DFT results

compound & case & method & r_min(Bi–Mo) measured from the solute [angstrom] & Bader charge of solute Bi [e] & volume of the Voronoi polyhedron around the Bi solute [Å3] \\
\hline
Bi at the Σ19 (116)[1-10] symmetric tilt grain boundary in bcc Mo & most stable site, one solute atom per 0.61 nm² & r2SCAN & 2.72 & -0.21 & 21.2 \\